Simulation summary

1. non-crystalline Ga-Zn oxide of metal composition Ga:Zn = 5:1, O atom (bonded to 2 Ga and 2 Zn; 2.87 Å from the defect) at interstitial H (charge +1; as a hydroxyl; nearest metals Ga at 2.4 Å, Ga at 2.5 Å, Ga at 2.9 Å, Ga at 3.0 Å and Ga at 3.0 Å): LAK on r2SCAN geometries (remark: such values missed their lab check; a learned potential made the glass; the sign means little, as η is near 1) C_Q (e²qQ/h) of ¹⁷O 2.04 MHz